Calculated properties

Within DFT (PBEsol), SrBiO2I [Cmcm] ((010) in-plane biaxial strain of -1%) is found to have an E_strain of 1.781 meV per atom and a half-trace of the in-plane stress tensor (compression negative) of -1.189 GPa.
ZnSnO3 [R3c] ((0001) in-plane biaxial strain of -1.2%) was studied in PET-OMAD-S (machine-learned potential), where its E_strain equals 3.296 meV per atom and its half-trace of the in-plane stress tensor (compression negative) equals -3.933 GPa.
Within DFT (PBEsol), a 2D form of P (ε = +1.6% along the shortest lattice translation, zero transverse strain) is found to have an E_strain of 2.889 meV per atom and a uniaxial stress (tension positive) of 1.628 N/m.
Within SevenNet-0 (machine-learned potential), Ta2W2CN3 [Imm2] (+2.4% [100] uniaxial strain, lateral dimensions fixed) is found to have an E_strain of 9.084 meV per atom and a uniaxial stress σ (positive in tension) of 10.86 GPa.
ordered Si1.5Ge1.5N4 [R3] (uniaxial [0001] strain of +4.5%) was studied in r2SCAN meta-GGA, where its E_strain equals 28.49 meV per atom and its uniaxial stress σ (positive in tension) equals 19.10 GPa.
Within MACE-MPA-0 (machine-learned potential), SiC4 [R3m] ((0001) in-plane biaxial strain of +1%) is found to have an E_strain of 3.277 meV per atom and a half-trace of the in-plane stress tensor (compression negative) of 6.847 GPa.
CdCl2 [R-3m] ([0001]–[1-100] shear strain: +4.5%) was studied in DFT-LDA, where its E_strain equals 0.950 meV per atom and its tangential stress equals 0.267 GPa.
zinc-blende GeC ((001) in-plane biaxial strain of -2%) was studied in DFT (PBE), where its E_strain equals 11.13 meV per atom and its half-trace of the in-plane stress tensor (compression negative) equals -7.441 GPa.